Compound; Symmetry; Functional; Result
EuZnSbF; P4/nmm; DFT-HSE06; calculated band gap 0.54 eV
monoclinic As1 Bi1 O3; P21/c; r2SCAN shifted to the HSE06 gap; "refractive index at 589 nm (along b) 2.27; refractive index at 589 nm (at 23° from c) 2.30; refractive index at 589 nm (at 56° from a) 2.33"
ScCo6Si6; P6/mmm; DFT-r2SCAN; "quadrupole coupling size (Co) 31.0 MHz; highest NQR line (Co) 6.58 MHz"
tetragonal Cu1 Ge2 La1 Pt1; I-4m2; DFT-r2SCAN; states at the Fermi level 0.36 per eV per atom
orthorhombic Al2 Pt5 Si1; Pbam; DFT-r2SCAN; "electrons per atom (filled shells, Pt 5d) 9.0; band centre from the Fermi level (filled shells, Pt 5d) -4.27 eV; electrons per atom (filled shells, Al 3p) 2.2; band centre from the Fermi level (filled shells, Al 3p) -5.22 eV; electrons per atom (filled shells, Si 3p) 2.7; band centre from the Fermi level (filled shells, Si 3p) -5.89 eV"
AgV2O6; C2/c; DFT-r2SCAN; net magnetic moment 0.00 μB per atom
monoclinic Co3 H2 Na1 O12 P3; C2/c; DFT-HSE06; calculated least direct gap 4.50 eV
trigonal Al1 Br1 Hg1 Te1; P3m1; DFT-HSE06; calculated band gap 2.69 eV